Q: What does B2GP-PLYP-D3(BJ)//ωB97X-D3(BJ) give for the splitting of a free VO2Br molecule into neutral VO2 and Br fragments (remark: not checked against measurements)?
A: The bond dissociation energy (BDE) at 0 K is 4.24 eV.

Q: What does r2SCAN-D4//ωB97X-D3(BJ) give for F atom loss from gas-phase CH3CF=CH2 to form CH3CCH2 (parent molecule: 2-fluoropropene) (remark: not checked against measurements)?
A: The bond dissociation energy (BDE) at 0 K is 5.18 eV.

Q: What does PBE0-D3(BJ)//ωB97X-D3(BJ) give for the splitting of a free IrBr3 molecule into neutral IrBr2 and Br fragments (remark: not checked against measurements)?
A: The bond dissociation energy (BDE) at 0 K is 2.16 eV.

Task: estimate the r2SCAN-D4//ωB97X-D3(BJ) result for the splitting of a free CoHCl molecule into neutral CoCl and H fragments (remark: not checked against measurements).
Answer: bond dissociation energy (BDE) at 0 K 2.62 eV